Computed values

PET-OMat-S (machine-learned potential) predicts that NbV5W4 (space group P4/mmm) (lattice parameters set to NbW4Mo5 values) has a modulus of rigidity (Hill average) of 32.16 GPa, a polycrystalline Young's modulus (Hill) of 90.76 GPa, a C11 of 245.9 GPa, a C12 of 137.4 GPa, a C13 of 131.3 GPa and a C33 of 241.7 GPa.
PET-OMat-S (machine-learned potential) predicts that Al3MoSc2Ti2 (space group I-4m2) has a modulus of rigidity (Hill average) of 41.56 GPa, a polycrystalline Young's modulus (Hill) of 110.0 GPa, a C11 of 193.7 GPa, a C12 of 28.90 GPa, a C13 of 90.25 GPa and a C33 of 127.5 GPa.